With DFT-HSE06, we obtain for S substituting for Sb (site 1 of 2) in In7P2As2Sb3 (I-4m2) (1 in 6) a substitution energy of -0.09 eV.
Calculations on Si substituting for P in RbAlPH (P63mc) (1 in 18) with MACE-MPA-0 (machine-learned potential) yield a substitution energy of 1.87 eV.
With DFT (LDA), we obtain for a lead atom occupying a thallium lattice site in rhombohedral TlKI2 (R-3m, No. 166) (1 out of 7) a substitution energy of 1.76 eV.
Calculations on a silver atom occupying a palladium lattice site in cubic PdRh7 (Fm-3m, No. 225) (1 out of 4) with PET-MAD-S 1.6 (machine-learned potential) yield a substitution energy of 0.59 eV.
With DFT-r2SCAN, we obtain for Ru substituting for Fe (site 3 of 3) in MnFe3B4 (Pmm2) (1 in 12) (remark: doubtful) a substitution energy of 0.19 eV.
With SevenNet-l3i5 (machine-learned potential), we obtain for a nitrogen atom occupying an oxygen lattice site (next to 1 Ga and 1 Nb) in tetragonal NbGaBa2O6 (P4/mmm, No. 123) (1 out of 24) a substitution energy of 4.45 eV.
Calculations on a scandium atom occupying a nickel lattice site in B2 nickel monoaluminide (1 out of 16) with r2SCAN-L (remark: doubtful: it includes the strain energy of another functional's geometry) yield a substitution energy of 2.31 eV.
With BEEF-vdW, we obtain for a titanium atom occupying a zirconium lattice site in triclinic ZrHf2S4Se2 (P1, No. 1) (1 out of 4) a substitution energy of 0.91 eV.
Calculations on a lead atom occupying a zirconium lattice site in tetragonal zirconium monosulfide (P4/nmm, No. 129) (1 out of 16) with DFT-HSE06 yield a substitution energy of 3.50 eV.
Calculations on a magnesium atom occupying a calcium lattice site (site 1 of 2) in monoclinic Al3Ca2Si4 (P21, No. 4) (1 out of 8) with SevenNet-l3i5 (machine-learned potential) yield a substitution energy of 1.41 eV.
Calculations on In substituting for Ga in NiGaSn (F-43m) (1 in 8) with r2SCAN+rVV10 yield a substitution energy of 0.29 eV.
Calculations on Cr substituting for Al in Mn2AlB2 MAB phase (Cmmm) (1 in 5) with DFT-PBEsol yield a substitution energy of 1.12 eV.
Calculations on a tantalum atom occupying an yttrium lattice site (20-fold site) in monoclinic Al2CuY (C2/m, No. 12) (1 out of 9) with DFT-r2SCAN yield a substitution energy of 2.84 eV.
With PET-OMat-S (machine-learned potential), we obtain for Pb substituting for Si in Fe5Si (P4/mmm) (1 in 4) a substitution energy of 3.95 eV.
With DFT-HSE06, we obtain for a silver atom occupying a cadmium lattice site in tetragonal ZnCdSi2As4 (I-4, No. 82) (1 out of 5) (remark: doubtful: it includes the strain energy of another functional's geometry) a substitution energy of 1.41 eV.
Calculations on a sulfur atom occupying a tellurium lattice site (site 2 of 3) in monoclinic Zn2SeTe (Cm, No. 8) (1 out of 9) with PET-OMAD-S (machine-learned potential) yield a substitution energy of -0.66 eV.